According to hybrid DFT (HSE06), the Si(C)–Ti(Si) pair in 4H-carborundum (4H polytype, charge +3, spin 1/2, on the quasi-cubic site of C and the quasi-cubic site of Si, about Cs symmetry, nucleus: Si with 3 C at 1.78 to 1.88 Å and 1 Ti at 2.25 Å, 2.25 Å from the atom with the most spin) (remark: the ground state is unsure; the isotropic part lacks core polarization) has a Si-29 contact hyperfine constant of 18.5 MHz and a ²⁹Si dipolar hyperfine coupling T (A∥ = a_iso + 2T) of 3.37 MHz.